Crystal	Method	ΔEf referenced to the same atom in the Si crystal [eV]	Migration barrier [eV]
silicon diffusion from Si³⁺ via O to Si⁴⁺ in model A of the Si(111)/SiO2 interface (across-type hop 16, ∠Si–O–Si = 139°)	PET-MAD (a learned potential)	4.00	0.0554